DFT results

compound	symmetry	theory	remark	energy relative to the composition-weighted average of K$_3$InBr$_4$ and Cs$_3$InBr$_4$ in their I4/mmm forms [meV per atom]
Cs$_2$KInBr$_4$	I4/mmm, No. 139	r2SCAN meta-GGA	doubtful: the cell and its end members may not have kept one structure	27.95